Calculated properties

With HSE06 hybrid DFT, we obtain for the (110) surface of antifluorite Rb2O (19.0 Å thick layer) an electron affinity of 1.0 eV.
With DFT (PBEsol), we obtain for a (100)-oriented film of Cu2CeSi2 (thickness ≈ 8 Å, La substituted for the outermost Ce) a density of states within about 0.2 eV of the Fermi level of 0.892 states/eV per atom.